Calculated properties

We ran r2SCAN+rVV10 on the reaction HfCp(OMe)3 → Hf(OMe)3* + C5H5* (HfCp(OMe)3 = (cyclopentadienyl)trimethoxohafnium) on bare C54 TiSi₂(001) surface (1.57 nm² cell) (remark: not checked against measurements; other bonds change too; the slab has a lower form) and found that its reaction energy from the separated reactants to the adsorbed products is -3.21 eV.
When the reaction [C4H9O3P]H* + Hf(NMe2)4 → [C4H9O3P]Hf(NMe2)3* + HNMe2 (Hf(NMe2)4 = tetrakis(dimethylamido)hafnium) at a full inhibitor layer of butylphosphonic acid (bound by BuPO3H2 → PC4H10O3* + ½ H2; 5.4 per nm²), less one molecule per cell, on bare Co(0001) (1.47 nm² cell) is calculated with optB88-vdW//r2SCAN+rVV10 (remark: not checked against measurements), the reaction energy from the separated reactants to the adsorbed products is 0.90 eV and the ΔEr for non-interacting reactants going to non-interacting products is 0.63 eV.
When the reaction SiH2(NEt2)2 → SiH(NEt2)2* + H* (SiH2(NEt2)2 = bis(diethylamino)silane) at a full inhibitor layer of butanethiol (bound by BuSH → C4H9S* + ½ H2; 5.7 per nm²), less one molecule per cell, on clean ruthenium (0001) surface (1.57 nm² cell) is calculated with r2SCAN+rVV10 (remark: not checked against measurements), the reaction energy from the separated reactants to the adsorbed products is 0.06 eV.
We ran optB88-vdW//r2SCAN+rVV10 on the reaction Mo(PhEt)2 → Mo(PhEt)* + PhEt (Mo(PhEt)2 = bis(ethylbenzene)molybdenum) on Cl-passivated Si(100)-2×1 with each dimer atom bonded to one Cl (1.18 nm² cell) (remark: not checked against measurements; a structure isn't fully relaxed) and found that its ΔEr for non-interacting reactants going to non-interacting products is 1.06 eV.